AuSb₃S [P2₁/m, #11] | r²SCAN+rVV10 | real part of the dielectric constant at a wavelength of 633 nm: -11 | imaginary permittivity ε″ at 633 nm: 37